First-principles data

Q: What does DFT-LDA give for the point defect $\mathrm{N_{S}}$ (site 2 of 3) in Zn$_{2}$Cd$_{2}$S$_{3}$Se [P3m1] (1 in 12) (remark: doubtful: it includes the strain energy of another functional's geometry)?
A: The substitution energy is 2.5 eV.

Task: estimate the PET-OMat-S (machine-learned potential) result for the point defect $\mathrm{Bi_{Se}}$ (next to 3 Mo) in MoTaSe$_{4}$ [P$\bar{6}$m2] (1 in 16) (remark: doubtful: it includes the strain energy of another functional's geometry).
Answer: substitution energy 1.7 eV